InMg4 (110) surface in No. 87; r²SCAN; surface energy per unit area: 0.76 J m-2
Ti2HgO5 (01-1) surface in No. 2; r²SCAN; surface energy per unit area: 0.42 J m-2
GaY3N2 (0001) surface in No. 194; r²SCAN; surface energy per unit area: 1.60 J m-2
SnTiF6 (10-1) surface in No. 1; r²SCAN; surface energy per unit area: 0.17 J m-2